AM05 predicts that ordered Ta0.5Nb0.5W2 [P-1] has an electronic DOS in a window of about ±0.4 eV centered on the Fermi energy of 0.469 states/eV per atom. HSE gives the (11-20) surface of RuAgCu2 [P3m1] (5.3 Å thick) (remark: doubtful) a WF of 4.2 eV.